Simulation summary

[PBE] hexagonal tantalum digermanide (P6₂22), (0001) face, 9.0 Å thick film: density of states within about 0.2 eV of the Fermi energy = 0.830 states/eV per atom
[PBE+D3(BJ)] nevskite (bismuth monoselenide), neutral selenium-on-bismuth antisite defect (site 3 of 3), 36-atom supercell, Bi-rich conditions (remark: doubtful): defect formation enthalpy ΔHf = 2.40 eV
[PBE] triclinic C1 N2 Nb1 Ta2 (P1), neutral niobium-site vacancy, simulation box of 36 atoms: mean outward relaxation of the nearest neighbours around the defect = 0.078 Å, maximum atomic displacement in the host lattice = 0.129 Å
[r2SCAN] monoclinic zirconium tantalum niobium nitride ZrTaNb₄N₆ (Cm): average distance d_avg from Ta to the 6 nearest atoms = 2.245 Å, average distance d_avg from Zr to the 6 nearest atoms = 2.262 Å
[WC] trigonal sulfur (P3₂21), substitutional bismuth dopant, 1 out of 27: total spin moment per cell = 1 μB, largest on-site spin moment = 0.202 μB
[PBEsol] tetragonal intermetallic YVAl₆ (I4mm), (100) face, 8.0 Å thick film: density of states within about 0.2 eV of the Fermi energy = 0.588 states/eV per atom
[GW (G₀W₀@PBEsol)] B3 beryllium selenide: calculated energy gap = 3.64 eV; vs experimental value: band gap = 4.0 eV
[r2SCAN+D4] Li3N (P6/mmm), C substituting for N, under +1% of biaxial strain in the (0001) plane, 1 in 8: total spin moment per cell = 1 μB, largest on-site spin moment = 0.359 μB
[r2SCAN+SOC] Sn2Si3C2Ge3 (P1): density of states within about 0.4 eV of the Fermi energy = 0.086 states/eV per atom
[r2SCAN] B20 NiSi (P213), (001) surface, 6.7 Å film: workfunction = 4.68 eV; vs experimental value: NiSi (Pnma): work function = 4.82 eV
[rSCAN] antifluorite dirhodium phosphide, neutral rhodium-site vacancy, simulation box of 24 atoms: density of states within about 0.4 eV of the Fermi energy = 0.340 states/eV per atom
[HSEsol] monoclinic magnesium nickel oxide MgNiO₂ (C2/m), neutral nickel-site vacancy (site 2 of 2), simulation box of 24 atoms: calculated maximum gap around the Fermi energy = 1.544 eV, calculated ε(lowest unoccupied) − ε(highest occupied) = 0.673 eV, total spin moment per cell = 6 μB, largest on-site spin moment = 1.691 μB
[PBE+D3(BJ)] rhombohedral antimony triiodide (R3̄): εs = 16.1; vs experimental value: static permittivity = 9.1 (at 3.75e8 Hz)
[PBE] ilmenite-type lithium niobate, (112̄0) face, 10.4 Å thick film: valence band maximum below the vacuum level = 7.06 eV
[HSE06@PBE] rhombohedral thallium hexafluorophosphate (R3̄m), substitutional lead on the thallium site, -1% biaxial strain in the (0001) plane (indexed on the ordered cell), 1 in 4: calculated maximum gap around the Fermi energy = 4.998 eV, calculated ε(lowest unoccupied) − ε(highest occupied) = 1.366 eV, total spin moment per cell = 1 μB, largest on-site spin moment = 0.250 μB
[EAM (force field)] face-centered cubic ruthenium, (111) face, 15.4 Å thick film: surface formation energy = 2.67 J/m²
[PBEsol] rhombohedral ordered LiTa₀.₅Nb₀.₅O₃ (R3), neutral tantalum-site vacancy, simulation box of 40 atoms: mean outward relaxation of the nearest neighbours around the defect = 0.301 Å, maximum atomic displacement in the host lattice = 0.635 Å
[r2SCAN] hexagonal intermetallic Ti₅Ga₄ (P6₃/mcm), substitutional lead on the gallium site (9-fold site), 1 out of 16: lattice parameter a = 7.866 Å, cell length c = 5.439 Å, average bond length at the dopant site (9 nearest neighbors) = 2.932 Å, relative change in volume per atom = 1.977 %
[PET-OMat-S (machine-learned potential)] tetragonal intermetallic SrAl₄ (I4/mmm), substitutional yttrium on the strontium site, 1 out of 5: energy of substitution = 0.07 eV
[PBE] D022 VNi₃ (I4/mmm), (100) face, 5.3 Å thick film: surface formation energy = 2.69 J/m²
[MACE-MPA-0 (machine-learned potential)] ilmenite-type zinc metastannate (R3̄), substitutional germanium on the tin site, 1 out of 8: energy of substitution = 0.02 eV
[PBEsol] hexagonal scandium niobium indium carbide ScNbInC (P6̄m2), neutral carbon-site vacancy, simulation box of 32 atoms: density of states within about 0.4 eV of the Fermi energy = 0.476 states/eV per atom
[PBE0@PBE] InS (P63/mmc), sheet, 2 layers: electron affinity (EA) = 4.14 eV
[PBE] Ga6Te2SSe3, sheet: average in-plane Young's modulus of the sheet = 62.56 N/m